DFT results

r2SCAN+rVV10 gives the reaction O-H* + O-Sn(OMe)3* → (O)2Sn(OMe)2* + MeOH (later ligand exchange; following O-H* + Sn(OMe)4 → O-Sn(OMe)3* + MeOH; the grafted Sn is bonded to one O and one OH of the surface) on a-SiO2 (4.1 OH/nm²) (1.45 nm² surface cell) (remark: one patch of a glass that a learned potential made) a highest occupied level of the slab (after the step, with any gaseous product gone, relative to vacuum) of -7.22 eV, a lowest unoccupied level of the slab (after the step, with any gaseous product gone, relative to vacuum) of -2.76 eV and a change in the cell's outward dipole (after the step, with any gaseous product gone, from the surface before the step) of 0.03 e Å.